crystal	space group	functional	remark	E_f [eV per atom]
zirconium niobium aluminum carbide (Zr₃NbAl₂C₂)	P3m1	WC	doubtful: it includes the strain energy of another functional's geometry	-0.68
ordered In₀.₇₅Ga₀.₂₅Sb	P4/mmm	MS-B86bl	-	0.03